{"compound": "zinc blende Ge0.5Si0.5", "space_group": "F-43m", "system": "fluorine interstitial (F_i), ordered structure, +1 charge state", "method": "r²SCAN", "remark": "rough, as an atom is too loosely held to be harmonic; its structure depends on the supercell's size", "minimum principal value of the onsite force-constant tensor Φii of the fluorine atom [eV/Å²]": 0.6, "F self-force constant in the principal direction of intermediate stiffness [eV/Å²]": 1.1, "on-site IFC of F (stiffest axis) [eV/Å²]": 22.9}